Calculated properties

crystal, symmetry, case, experiment, functional, calculated smallest direct gap [eV]
tetragonal GaP (gallium(III) phosphide), "P42/mnm, #136", "(001) facet, 5.8 Å slab", bulk GaP (F-43m): smallest direct gap 2.9 eV, HSE06, 1.592
(11-20) trigonal HgZnSeTe surface, "P3m1, #156", 4.3 Å slab, -, r2SCAN, 2.208